LiMg2 (P63/mmc), +2% uniaxial strain along [0001], other dimensions held by PET-OMat-S (machine-learned potential) -> E_strain 1.514 meV atom⁻¹, uniaxial stress σ (positive in tension) 1.089 GPa
Ba2LaRu3O9 (P-3m1) by PET-OMat-S (machine-learned potential) -> atomic volume 13.1 Å³/atom